Formula & Space group & Case & Theory & Remark & Substitution energy [eV] \\
\hline
cubic Zr$_2$AgS$_4$ & Fd-3m, no. 227 & Cl dopant on a S site, 1 out of 32 & HSE06 hybrid DFT & - & 0.3 \\
orthorhombic SrCuO$_2$ & Cmcm, no. 63 & Pd dopant on a Cu site, 1 out of 8 & DFT (PBEsol) & - & 0.5 \\
TlAgLi2Cl6 & #146 & In_Tl defect, substituted fraction x = 1/4 & r2SCAN meta-GGA & - & -2.0 \\
phi-AgIn$_2$ & I4/mcm, no. 140 & Cu dopant on an Ag site, 1 out of 8 & MACE-MPA-0 (machine-learned potential) & - & 0.2 \\
tetragonal ordered In$_{0.25}$Ga$_{0.75}$ & P4mm, no. 99 & Ge dopant on an In site, 1 out of 8 & r2SCAN meta-GGA & doubtful: the cells may differ in a second way, such as a distortion that only some of them made, so their differences needn't come from the stated change & 1.0 \\
chalcopyrite AgInTe$_2$ & - & S dopant on a Te site, 1 out of 16 & DFT-LDA & doubtful: it includes the strain energy of another functional's geometry & -0.7 \\
MnAl12 & Im-3 & Nb substituting for Mn, 1 in 4 & r2SCAN-L & - & 0.3 \\
half-Heusler TiPtGe & - & Be dopant on a Pt site, 1 out of 8 & PET-OMat-S+D3(BJ) (machine-learned potential) & - & 2.6 \\
Mg2CrCo3S8 & R-3m & Zn substituting for Co, 1 in 6 & DFT-LDA & not the ground state; doubtful: it includes the strain energy of another functional's geometry & 0.6 \\
trigonal LaAuZnAs$_2$ & P3m1, no. 156 & In dopant on a Zn site, 1 out of 9 & HSE06 hybrid DFT & - & 0.9 \\
Bi2Pd & Fm-3m & Mg substituting for Bi, 1 in 16 & HSE06 hybrid DFT & doubtful & -0.5 \\
antiperovskite Sr$_3$SnO & Pm-3m, no. 221 & S dopant on a Sn site, 1 out of 8 & DFT (PBEsol) & doubtful & 0.1 \\